Calculated properties

With phonons at Γ and the response to a field (r²SCAN+rVV10), we obtain for trigonal Te₄S (P3₂21) (temperature: 300, bands: hse06, carriers: electrons, doping: 19) a static dielectric constant used in AMSET of 26.5 and an effective polar-mode energy Epo of 12 meV.
With DFT (r2SCAN), we obtain for orthorhombic Al₃Si₂ (Pmma) a cell volume per atom of 17.8 Å3/atom.
Calculations on ZnHfF6 (Fm-3m) with PBE0 (remark: without LO-TO splitting) yield a highest optical phonon frequency at Γ of 670 cm-1.
Calculations on orthorhombic ZnAlIrO₄ (Imma) with DFT (r2SCAN) yield a formation energy per atom of -1.88 eV per atom.
Calculations on a (110) slab of cubic Ba₄Ta₆O₁₉ (I23) with DFT (r2SCAN) yield a surface energy σ of 1.03 J m-2.
Calculations on tetragonal TmCuAsO (P4/nmm) with DFT (r2SCAN) yield a ΔR between polarizations at 555 nm of 13 points.
With r²SCANh, we obtain for ThWO5 (P-1) a formation energy per atom of -3.08 eV per atom.
Calculations on DyNiAl4 (Cmcm) with DFT (r2SCAN) yield a formation energy per atom of -0.59 eV per atom.
With Boltzmann equation in r²SCAN+rVV10, we obtain for rhombohedral ordered Ge₁.₅Si₀.₅Te₃ (R3) (temperature: 300) a directionally averaged lattice thermal conductivity κL at 300 K from the r2SCAN phonon BTE of 0.59 W m-1 K-1, a lattice contribution to the thermal conductivity along the least conducting axis at 300 K, calculated by solving the BTE with the r²SCAN functional of 0.35 W m-1 K-1, a κL anisotropy (max/min) at 300 K from the r²SCAN phonon BTE of 2.01, an average phonon linewidth-to-frequency ratio at 300 K from the Boltzmann transport equation with r2SCAN of 2.80 % and a relative coherence contribution to the lattice thermal conductivity at 300 K (BTE, r2SCAN) of 15.35 %.
With r²SCAN, from the optical spectrum, we obtain for Li2ScZr4Se8 (C2/m) an intraband plasma energy ħω_p of 3.41 eV.
With r²SCAN+U, we obtain for rhombohedral MgFeSi(PO₄)₃ (R3c) a cell volume per atom of 11.2 Å3/atom.
With DFT (r2SCAN), we obtain for orthorhombic InN (indium nitride) (Pbam) a formation energy per atom of -0.07 eV per atom. As measured, InN (P63mc) has a formation enthalpy of -4.1 kcal/mol (298.15 K).